formula	system	theory	remark	core-level Ru 3d5/2 binding energy (from the Fermi level, calibrated to one measured line) [eV]	core-level Ru 3d5/2 binding-energy shift (relative to the substrate's own line) [eV]	initial-state part of the Ru 3d5/2 shift (relative to the substrate's own line) [eV]	final-state (screening) part of the Ru 3d5/2 shift (relative to the substrate's own line) [eV]
Ru(0001), with a quarter layer of O in hcp hollows (2×2)	surface Ru atom (bonded to 9 Ru, and to O of the adsorbate; 1.1 Å below the adsorbate-free surface's top heavy atom) beside intact adsorbed MoOCl4, coverage 0.99 per nm²	r2SCAN ΔSCF on r2SCAN+rVV10 geometries	its lab check passed, but had no case like this; at best metastable, as a reacted form is lower	279.66	-0.33	-0.28	-0.05